rev-vdW-DF2 predicts that the reaction MoCl4* + Si* → MoCl3* + SiCl* on Mo(321) precovered with 5.4 Si per nm² (lateral cell area: 1.11 nm²) has a transition-state Mo–Cl bond length for the bond being broken of 2.99 angstrom, a dTS(Cl-Si), forming bond of 2.23 angstrom, an imaginary frequency of the transition state (magnitude, rigid slab) of 78 cm^-1, a net Bader charge of the adsorbate at the transition state of -1.18 e and a ΔE_ZPE‡ for the forward reaction of 0.00 eV.